Crystal, Symmetry, Case, Functional, Remark, Isotropic HFCC of ²⁹Si [MHz], Anisotropic part b of the silicon-29 hyperfine interaction (where A∥ = a + 2b) [MHz]
low quartz (SiO2), -, "(C_Si–C_Si) defect complex, charge +1, spin 1/2, about C1 symmetry, nucleus: Si with 4 O at 1.61 Å, 3.53 Å from the atom with the most spin", DD-PBE0 on HSE06 geometries, the isotropic part lacks core polarization, 1.18, -0.40
diamond cubic Si, Fd-3m, "Te on Si's site, charge +1, spin 1/2, about Td symmetry, nucleus: Si with 4 Si at 2.36 Å, 4.26 Å from the atom with the most spin, mean of 12 alike", hybrid DFT (HSE06), "probably depends on the cell's size; sensitive to the k-mesh; rough, as it's sensitive to the k-mesh; the isotropic part lacks core polarization", -5.38, -0.07
4H-SiC, P63mc, "(Cl_C–O_i) defect complex, 4H polytype, charge 0, spin 1/2, on the quasi-cubic site of C, about Cs symmetry, nucleus: Si with 4 C at 1.87 to 1.90 Å and 1 Si at 2.59 Å, 2.59 Å from the atom with the most spin, mean of 2 alike", r2SCAN on HSE06 geometries, "rough, as it's sensitive to the k-mesh; the isotropic part lacks core polarization", -17.9, -1.48
beta-Si3N4, P63/m, "Sn on Si's site, charge -1, spin 1/2, about Cs symmetry, nucleus: Si with 4 N at 1.71 to 1.73 Å, 5.88 Å from the atom with the most spin, mean of 2 alike", PBEsol on HSE06 geometries, this charge is never the stable one; the isotropic part lacks core polarization, -11.3, -0.40